First-principles data

rev-vdW-DF2 gives Mo(CH₃NCH₂)(N(CH₃)₂) surface species on Si-terminated Mo₅Si₃(110) a closest Mo(ads)–Si(surf) contact of 2.44 Å, a nearest-neighbor distance from adsorbate Mo to surface Mo of 3.04 Å, a closest C(ads)–Mo(surf) contact of 2.23 Å, a closest N(ads)–Mo(surf) contact of 2.15 Å, a maximum Mo–N bond distance in the adsorbate of 2.16 Å and a maximum C–N bond distance in the adsorbate of 1.48 Å.